Computed values

rSCAN run on CaCu [No. 166] finished: DOS within ~0.2 eV of E_F = 0.560 states/eV per atom
r²SCAN+D4 run on Na3BaCa2P2Sb [Amm2] finished: reciprocal of the direction-averaged inverse hole effective mass = 0.452 m0, highest Gamma-point phonon wavenumber of the calculated cell = 246.1 cm-1, mixing energy relative to Na3Ba3P2Sb and Na3Ca3P2Sb in the P-62m structure = 12.11 meV per atom
hybrid DFT (HSE06) run on Ca2AuIn [No. 123] (remark: doubtful: it relaxed to a cell whose proportions differ from the given one's by over 8%) finished: DOS within ~0.2 eV of E_F = 0.535 states/eV per atom, mean Fermi speed = 6.110 10⁵ m/s
DFT (r2SCAN) run on CdBe3STe3 [No. 160] finished: cell volume per atom = 23.2 A^3/atom
MACE-MPA-0 (machine-learned potential) run on Pt5Cu [No. 65] finished: bulk modulus B = 234 GPa
HSEsol run on La3Ga2 [No. 139], -3% biaxial strain in the (001) plane (remark: doubtful: it relaxed to a cell whose proportions differ from the given one's by over 8%) finished: DOS within ~0.2 eV of E_F = 0.853 states/eV per atom, strain energy E_s = -8.913 meV per atom, avg. in-plane stress (+ = tension) = 0.961 GPa
PET-OMat-S (machine-learned potential) run on Ag2In2Se3S [No. 5] finished: cell volume per atom = 28.0 A^3/atom
DFT (r2SCAN) run on SrCa2Tl2As4 [No. 12], on the lattice of SrCa2In2As4 finished: mean distance to the closest neighbouring atom = 2.770 angstrom, ⟨d_NN⟩ (Tl site, 4-fold coordination) = 2.753 angstrom